First-principles data

LaPd2Ga3 (10-10) in P6/mmm, #191 by RPBE → RPBE dissociative adsorption energy of CH4 (adjacent fragments) 0.77 eV
Pt6In4B (0001) in R-3m, #166 by RPBE → RPBE dissociative adsorption energy of CH4 (adjacent fragments) 0.88 eV
C15 LaRh2 (111) in Fd-3m, #227 by RPBE → RPBE dissociative adsorption energy of CH4 (adjacent fragments) -0.05 eV
RhPdCuSn (110) in F-43m, #216 by RPBE → RPBE dissociative adsorption energy of CH4 (adjacent fragments) 0.79 eV
ScIrSb (111) in F-43m, #216 by RPBE → RPBE dissociative adsorption energy of CH4 (adjacent fragments) -0.05 eV